DFT results

At the PBE+D3(BJ) level, monoclinic ordered WS₁.₅Se₀.₅ (space group Cm, no. 8) (-1% strain applied along the [010] axis) shows an energy relative to the unstrained cell of 1.387 meV/atom and a uniaxial stress, positive in tension of -2.349 GPa.